* Ba₂Ca₆Mg (C2/m, no. 12): r²SCAN main component Vzz of the EFG tensor at Ba -6.52 ×10²¹ V/m², electric field gradient asymmetry η at the barium nucleus 0.72, modulus of the barium nuclear quadrupole coupling e²Qq/h 37.2 MHz, highest Ba NQR frequency 20.1 MHz, main component Vzz of the EFG tensor at Mg -0.41 ×10²¹ V/m², electric field gradient asymmetry η at the magnesium nucleus 0.17
* MnNbTe₄ (P2/m, no. 10): r2SCAN+rVV10 main component Vzz of the EFG tensor at Mn 2.63 ×10²¹ V/m², electric field gradient asymmetry η at the manganese nucleus 0.17, modulus of the manganese nuclear quadrupole coupling e²Qq/h 21.0 MHz, highest Mn NQR frequency 6.25 MHz, main component Vzz of the EFG tensor at Nb 6.08 ×10²¹ V/m², electric field gradient asymmetry η at the niobium nucleus 0.40
* CoNi (P3̄m1, no. 164): r²SCAN main component Vzz of the EFG tensor at Co 1.11 ×10²¹ V/m², electric field gradient asymmetry η at the cobalt nucleus 0.00, modulus of the cobalt nuclear quadrupole coupling e²Qq/h 11.3 MHz, highest Co NQR frequency 2.41 MHz, main component Vzz of the EFG tensor at Ni 0.08 ×10²¹ V/m², electric field gradient asymmetry η at the nickel nucleus 0.00
* CuRhIrS₄ (Imma, no. 74): r²SCAN main component Vzz of the EFG tensor at Cu 0.90 ×10²¹ V/m², electric field gradient asymmetry η at the copper nucleus 0.78, modulus of the copper nuclear quadrupole coupling e²Qq/h 4.80 MHz, highest Cu NQR frequency 2.63 MHz, main component Vzz of the EFG tensor at Rh -3.44 ×10²¹ V/m², electric field gradient asymmetry η at the rhodium nucleus 0.14
* Nb4FeBi2 (I4/mcm): r²SCAN main component Vzz of the EFG tensor at Nb 7.04 ×10²¹ V/m², electric field gradient asymmetry η at the niobium nucleus 0.77, modulus of the niobium nuclear quadrupole coupling e²Qq/h 54.5 MHz, highest Nb NQR frequency 8.63 MHz, main component Vzz of the EFG tensor at Fe -1.18 ×10²¹ V/m², electric field gradient asymmetry η at the iron nucleus 0.00
* Ba₂LaIn₂Bi₄ (C2/m, no. 12): r2SCAN+rVV10 main component Vzz of the EFG tensor at Ba -1.75 ×10²¹ V/m², electric field gradient asymmetry η at the barium nucleus 0.43, modulus of the barium nuclear quadrupole coupling e²Qq/h 9.97 MHz, highest Ba NQR frequency 5.14 MHz, main component Vzz of the EFG tensor at La 6.57 ×10²¹ V/m², electric field gradient asymmetry η at the lanthanum nucleus 0.26
* Au₂Bi (I4/mmm, no. 139): r²SCAN main component Vzz of the EFG tensor at Bi 9.22 ×10²¹ V/m², electric field gradient asymmetry η at the bismuth nucleus 0.00, modulus of the bismuth nuclear quadrupole coupling e²Qq/h 94.1 MHz, highest Bi NQR frequency 15.7 MHz
* Ca₂RhCu₃Ga₄ (P4̄m2, no. 115): r²SCAN main component Vzz of the EFG tensor at Ca 0.51 ×10²¹ V/m², electric field gradient asymmetry η at the calcium nucleus 0.26, modulus of the calcium nuclear quadrupole coupling e²Qq/h 0.499 MHz, highest Ca NQR frequency 0.106 MHz, main component Vzz of the EFG tensor at Rh -2.44 ×10²¹ V/m², electric field gradient asymmetry η at the rhodium nucleus 0.00
* AgSnP₂Se₆ (C2, no. 5): r2SCAN+rVV10 main component Vzz of the EFG tensor at Ag -1.96 ×10²¹ V/m², electric field gradient asymmetry η at the silver nucleus 0.69, main component Vzz of the EFG tensor at Sn -1.10 ×10²¹ V/m², electric field gradient asymmetry η at the tin nucleus 0.77, main component Vzz of the EFG tensor at P -0.10 ×10²¹ V/m², electric field gradient asymmetry η at the phosphorus nucleus 0.94
* Ni3Au3Te8 (R-3m): r2SCAN+rVV10 main component Vzz of the EFG tensor at Ni -1.08 ×10²¹ V/m², electric field gradient asymmetry η at the nickel nucleus 0.74, modulus of the nickel nuclear quadrupole coupling e²Qq/h 4.25 MHz, highest Ni NQR frequency 2.31 MHz
* CsLaHgI₆ (C2, no. 5): r2SCAN+rVV10 main component Vzz of the EFG tensor at Cs -1.75 ×10²¹ V/m², electric field gradient asymmetry η at the cesium nucleus 0.63, modulus of the cesium nuclear quadrupole coupling e²Qq/h 0.145 MHz, highest Cs NQR frequency 0.030 MHz, main component Vzz of the EFG tensor at La -9.23 ×10²¹ V/m², electric field gradient asymmetry η at the lanthanum nucleus 0.10
* RuPdPt₂ (P4/mmm, no. 123): r²SCAN main component Vzz of the EFG tensor at Ru -1.35 ×10²¹ V/m², electric field gradient asymmetry η at the ruthenium nucleus 0.00, modulus of the ruthenium nuclear quadrupole coupling e²Qq/h 15.0 MHz, highest Ru NQR frequency 4.49 MHz, main component Vzz of the EFG tensor at Pd 1.70 ×10²¹ V/m², electric field gradient asymmetry η at the palladium nucleus 0.00
* Y₂RhGeSi (C2/m, no. 12): r²SCAN main component Vzz of the EFG tensor at Rh 4.70 ×10²¹ V/m², electric field gradient asymmetry η at the rhodium nucleus 0.27, main component Vzz of the EFG tensor at Ge 9.86 ×10²¹ V/m², electric field gradient asymmetry η at the germanium nucleus 0.76, modulus of the germanium nuclear quadrupole coupling e²Qq/h 46.7 MHz, highest Ge NQR frequency 7.41 MHz
* AuSe₂Br (Cm, no. 8): r2SCAN+rVV10 main component Vzz of the EFG tensor at Br 24.7 ×10²¹ V/m², electric field gradient asymmetry η at the bromine nucleus 0.69, modulus of the bromine nuclear quadrupole coupling e²Qq/h 184 MHz, highest Br NQR frequency 99.2 MHz
* KMgFe(PO₄)₂ (P2₁/c, no. 14): r2SCAN+U main component Vzz of the EFG tensor at K -0.89 ×10²¹ V/m², electric field gradient asymmetry η at the potassium nucleus 0.85, modulus of the potassium nuclear quadrupole coupling e²Qq/h 1.29 MHz, highest K NQR frequency 0.721 MHz, main component Vzz of the EFG tensor at Mg -1.05 ×10²¹ V/m², electric field gradient asymmetry η at the magnesium nucleus 0.44
* Sc₇GaS₅ (Cmcm, no. 63): r²SCAN main component Vzz of the EFG tensor at Ga 3.28 ×10²¹ V/m², electric field gradient asymmetry η at the gallium nucleus 0.73, modulus of the gallium nuclear quadrupole coupling e²Qq/h 13.6 MHz, highest Ga NQR frequency 7.35 MHz